| Formula | Symmetry | Case | Theory | Remark | Result |
|---|---|---|---|---|---|
| OsAl | Pm3̄m, cubic | vacancy-assisted Na migration, on Al's site, paired with a vacancy of Al | r2SCAN | in the lowest pair an atom of Os has filled the Al vacancy and left its own site empty | Bader charge on Na in the most stable configuration 0.74 e; Na magnetic moment in the lowest-energy configuration 0 μB; defect-induced volume change upon relaxation, lowest-energy state 3.1 Å3; nearest sodium-osmium separation in the lowest-energy state 2.64 angstrom; nearest sodium-aluminum separation in the lowest-energy state 2.84 angstrom |
| Na_i in amorphous Ti₃₈B₂₅N₃₇ | - | relaxed from the largest voids, mean over sites | r2SCAN | a learned potential made the glass | Bader charge of Na at rest 0.82 e; atomic volume of Na at its relaxed site from Bader analysis 7.2 Å3; magnetic moment on Na at its relaxed site 0 μB; nearest-neighbor distance of Na in the relaxed structure 2.19 angstrom |
| Na_i in amorphous GeSe | - | charge +1, mean over cells | r2SCAN | a learned potential made the glass | Bader charge of Na in the initial state of the migration 0.85 e; total spin magnetic moment at the initial NEB endpoint 0.0 μB; Na nearest-neighbor distance before migration 2.86 angstrom; elastic strain energy of the glass network at the start of migration 0.16 eV |